Simulation summary

formula  space group  case  method  remark  result
anatase (titania)  -  point defect Mn$_{Ti}$, ground-state configuration in each charge state  HSE06 hybrid DFT  the supercell may bias an open shell's anisotropy; a doubtful electronic state; it may have changed its form; not checked against measurements  change in defect formation energy at -2% biaxial strain in the (001) plane for charge state -1, with the Fermi level at the VBM 90 meV
β-gallia  -  C$_{O}$–H$_{i}$ pair, ground-state configuration in each charge state  HSE06 hybrid DFT  a charge isn't stable at this strain; not checked against measurements  change in defect formation energy at -2% biaxial strain in the (001) plane for charge state +1, with the Fermi level at the VBM 573 meV
NiSi2  Fm-3m  Zr on Ni's site  DFT (PBEsol)  it may have changed its form; not checked against measurements  strain-induced change in formation energy, (001) biaxial strain of -2% 226 meV; strain-induced change in formation energy, (001) biaxial strain of +2% -329 meV
monoclinic zirconium oxide  -  Mg$_{Zr}$–H$_{i}$ pair, ground-state configuration in each charge state  HSE06 hybrid DFT  the pair may not be bound; it may have changed its form; not checked against measurements  change in defect formation energy at -2% biaxial strain in the (001) plane for charge state -3, with the Fermi level at the VBM 364 meV